Calculations on the reaction Ru(Me-amd)2(CO)2* → Ru(Me-amd)2(CO)* + CO* on Ru(0001) precovered with 5.0 CH3 per nm² (1.59 nm² cell, Me-amd: N,N'-dimethylacetamidinate) with harmonic transition-state theory on optB88-vdW//rev-vdW-DF2 (remark: the same calculation in rev-vdW-DF2 missed its lab check on clean surfaces' barriers; any barrier to entering the layer is left out; may be too fast, as any rise to the separated fragments isn't counted) yield a log10(reaction probability per collision from the gas) at 300 °C, site blocking by the layer ignored of 0.0. With harmonic transition-state theory on rev-vdW-DF2, we obtain for the surface reaction CH$_{3}$CH$_{2}$I_ads → C$_{2}$H$_{5}$_ads + I_ads on Mo(110) with 5.3 × 10¹⁴ cm⁻² of preadsorbed Br (periodic surface cell of 1.12 square nanometres) (remark: this method missed its lab check on clean surfaces' barriers; the layer rearranges into a higher form than its reference, and a lower one may exist; any barrier to entering the layer is left out) a log10(reaction probability per collision from the gas) at 300 °C, site blocking by the layer ignored of -0.1.